First-principles data

Q: What does LAK on r2SCAN geometries give for a Ga atom (bonded to 4 O; 3.43 Å from the defect) (the lower in coupling of 2 such) at interstitial H (charge -1; as a hydroxyl; nearest metals Ga at 2.3 Å, Zn at 2.6 Å, Zn at 2.7 Å, Ga at 2.7 Å and Ga at 3.4 Å) in amorphous gallium-zinc oxide (1:5 Ga:Zn) (remark: such values missed their lab check; a learned potential made the glass; metals trap two of the electrons, and in HSE06 such forms are almost never as stable as charge +1; the sign means little, as η is near 1)?
A: The nuclear quadrupole coupling constant C_Q of ⁷¹Ga is 11.2 MHz.

Q: What does PBEsol give for the band of the antisymmetric deformation of CH3 bonded to Mo and Si (mixed with the umbrella of CH3 bonded to Mo and Si; the lower in wavenumber of 2 such; one mode per cell) at the reacting site before the step Cl* + SiMe3* → SiMe3Cl (earlier: SiMe3Cl dissociates at its bond to Cl) on pristine Mo(110) (in-plane cell area of 1.1 nm²) (remark: not checked against measurements)?
A: The surface-normal component of the infrared intensity per cell is 0.0 km/mol.

Task: estimate the RPBE on r2SCAN geometries result for Rh hopping between interstitial positions in cubic CNb [Fm-3m, #225] (remark: not checked against measurements; the ideal crystal is unstable in this method).
Answer: barrier to long-range 3D migration 1.76 eV and dissolution energy of Rh at the rate-limiting saddle point (reference: bulk rhodium) 8.51 eV

Q: What does r2SCAN + T-matrix and Boltzmann transport give for an interstitial Cr atom in zinc-blende AsGa (defect conc. 1E20/cm3, q = +1, 5 unpaired e⁻, excl. free-carrier scattering) (remark: this method missed its lab check on dopants that give free carriers; the defect's scattering is probably a little low; leaves out scattering by the defect's spin or reorientation)?
A: The relative reduction in κ$_{ph}$ (300 K) is 41 % and the excess thermal resistivity at 300 K is 16 m K/kW.

Q: What does rev-vdW-DF2 give for the reaction NO* → N* + O* on Al/Cu-terminated θ-CuAl2(101) (remark: not checked against measurements; the surface itself rearranges)?
A: The energy of reaction with all species adsorbed separately is -3.20 eV.

Q: What does r2SCAN on HSE06 geometries give for substitutional Cu in diamond-cubic Ge [Fd-3m, #227] (at the measured lattice, charge 0, spin 1/2, about Cs symmetry, nucleus: Ge with 4 Ge at 2.45 to 2.46 Å, 6.17 Å from the atom with the most spin, mean of 2 alike) (remark: probably depends on the cell's size; sensitive to the k-mesh)?
A: The site spin magnetisation (Voronoi-cell integration) is 0.029 electrons.

Q: What does ωB97M-V/SMD//B3LYP-D4 give for the aqueous cleavage of the Si-O bond of Si(C(CH3)3)(OH)2-OSiH3 (a cluster model of a low-k film or a silane's monolayer) by HF with H3O⁺ (3 further explicit waters, etchant at 1 mol/L, its parts already together, associative path) (remark: this method missed its lab check; the change with temperature is unreliable)?
A: The Gibbs energy of activation at 80 °C taken as the largest increase from the reactants or any preceding minimum is 87.1 kJ mol⁻¹ and the log10(k$_{Eyring}$/s⁻¹) per bond at 80 °C with 1 mol/L pre-associated etchant is 0.0.

Q: What does r2SCAN on HSE06 geometries give for Fe on Y's site in cubic Y2O3 [Ia-3] (charge 0, spin 5/2, on the Y site with 6 O at a mean 2.28 Å, about S6 symmetry, nucleus: Y with 6 O at 2.25 to 2.32 Å, 3.44 Å from the atom with the most spin, mean of 6 alike) (remark: hardly checked against measurements for such a metal; the isotropic part lacks core polarization)?
A: The isotropic HFCC of ⁸⁹Y is -0.77 MHz and the Y-89 axial HFCC b (A∥ = a$_{iso}$ + 2b) is -0.13 MHz.

Q: What does RPBE//rev-vdW-DF2 give for the reaction AlH3(N(CH3)3)* → AlH2(N(CH3)3)* + H* on Al/Rh-terminated RhAl(110) precovered with 11.9 F per nm² (in-plane cell area 1.01 nm²) (remark: the surface itself rearranges; the layer rearranges into a lower form than its reference; an adsorbed state may be short-lived; it may split as it lands; the layer has a lower arrangement that the search missed; the saddle has no imaginary mode on a rigid slab; counts from the reactant's rearranged layer; may include a further rebuilding of the surface; the saddle is mainly another motion than the bond's breaking)?
A: The E$_{a}$ from the adsorbed reactant is 0.23 eV.

Task: estimate the HSE06-D3(BJ)//r2SCAN+rVV10 with a ωB97M-V cluster correction result for the reaction N-H* + N-Si(NH2)3* → (N)2Si(NH2)2* + NH3 (condensation; following N-H* + SiCl4 → N-SiCl3* + HCl and then N-SiCl3* + NH3 → N-SiCl2(NH2)* + HCl and then N-SiCl2(NH2)* + NH3 → N-SiCl(NH2)2* + HCl and then N-SiCl(NH2)2* + NH3 → N-Si(NH2)3* + HCl; the grafted Si is bonded to one NH of the surface) on NH$_{2}$/NH-terminated β-Si$_{3}$N$_{4}$(0001) (6.0 and 6.0 nm⁻², respectively) (in-plane supercell area of 1.50 nm²) (remark: not checked against measurements; a higher saddle may lie on the way).
Answer: energy barrier 2.13 eV

Task: estimate the PBEsol on rescaled r2SCAN geometries result for B trapped at a vacancy of Al in tetragonal AlN$_{2}$Ti [I4$_{1}$/amd, #141] (B coordinated by 3 N, one Ti_Al antisite, vacancy formation included, B referenced to α-rhombohedral B, removed Al referenced to elemental Al) (remark: not checked against measurements).
Answer: energy of solution ΔE$_{sol}$ (ZPE not included) 2.52 eV

Q: What does HSE06-D3(BJ) on r2SCAN+rVV10 geometries give for a parallel bilayer of Sb2Te3 in AbCaB BcAbC stacking (stacking listed bottom to top, anions in uppercase) (remark: not checked against measurements; sensitive to the layer spacing, which this method didn't relax)?
A: The energy relative to AbCaB CaBcA stacking is 252.90 meV per unit cell.